{"formula": "BaCd(SO4)2", "sg": "P321", "xc": "DFT (r2SCAN)", "D_calc [g cm⁻³]": 4.18, "energy above the lowest-energy combination of other phases [meV atom⁻¹]": 24, "cohesive energy of the solid [eV atom⁻¹]": 4.61}
{"formula": "TaOs", "sg": "#221", "xc": "DFT (r2SCAN)", "enthalpy of formation [eV atom⁻¹]": -0.26}
{"formula": "Ti5Ru7Sn3", "sg": "#156", "xc": "DFT (r2SCAN)", "shear modulus μ [GPa]": 99, "elastic modulus [GPa]": 256}
{"formula": "CuFeSe2 (copper iron selenide)", "sg": "#42", "xc": "DFT (r2SCAN)", "highest magnetic moment on any atom [μ_B]": 3.38, "saturation magnetic polarisation Js [T]": 0.00, "lowest energy among non-FM spin configurations, referenced to FM [meV per magnetic atom]": -404}